Simulation summary

| formula | case | method | remark | result |
|---|---|---|---|---|
| an antiparallel bilayer of HfS2 on GaS in AbbA CbA stacking | sites lettered from the bottom, anions in capitals, strained to a common lattice | rev-vdW-DF2 | not checked against measurements | electrostatic potential step (vacuum above minus below) -28.5 mV; interlayer shear mode of rigid layers 17.5 cm-1; interlayer breathing mode of rigid layers 31.5 cm-1 |
| bilayer of WSSe (Se-W-S from the bottom) on MoSSe (Se-Mo-S from the bottom) midway between AbA BcB and AbA CaC stacking | stacking written from the bottom layer up, anion sites capitalized, lattice mismatch fully accommodated by strain | optB86b-vdW | not checked against measurements | electrostatic potential step (vacuum above minus below) -1353.0 mV |
| parallel two-layer stack with GaS (AbbA) below and SnS2 (BcA) above | stacking written from the bottom layer up, anion sites capitalized, lattice mismatch fully accommodated by strain | optB86b-vdW | not checked against measurements | electrostatic potential step (vacuum above minus below) -58.5 mV; interlayer shear mode of rigid layers 17.0 cm-1; interlayer breathing mode of rigid layers 31.9 cm-1 |
| bilayer of H-WSTe (S-W-Te from the bottom) on WSe2 midway between AbA BaB and AbA CbC stacking | stacking written from the bottom layer up, anion sites capitalized, lattice mismatch fully accommodated by strain | HSE06-D3(BJ) on r2SCAN+rVV10 geometries | not checked against measurements | electrostatic potential step (vacuum above minus below) 1470.2 mV |
| AbbA AcB-stacked antiparallel heterobilayer of ZrS2 on GaSe | stacking written from the bottom layer up, anion sites capitalized, lattice mismatch fully accommodated by strain | optB86b-vdW | not checked against measurements | electrostatic potential step (vacuum above minus below) -163.4 mV |
| 4L-MoSe2 (AbA BcB AbA BaB) | bottom-up stacking notation, uppercase anions | HSE06-D3(BJ) on r2SCAN+rVV10 geometries | not checked against measurements | electrostatic potential step (vacuum above minus below) 0.5 mV; out-of-plane 2D polarization (positive upward) 0.004 pC/m |
| antiparallel bilayer of H-WTe2 on H-MoTe2 in AbA BaB stacking | stacking written from the bottom layer up, anion sites capitalized, lattice mismatch fully accommodated by strain | optB86b-vdW | not checked against measurements | electrostatic potential step (vacuum above minus below) 43.6 mV; interlayer shear mode of rigid layers 17.2 cm-1; interlayer breathing mode of rigid layers 25.1 cm-1 |
| a bilayer of H-MoSTe (Te-Mo-S from the bottom) on WSe2 midway between AbA BaB and AbA CbC stacking | sites lettered from the bottom, anions in capitals, strained to a common lattice | optB86b-vdW | not checked against measurements | electrostatic potential step (vacuum above minus below) -1372.7 mV |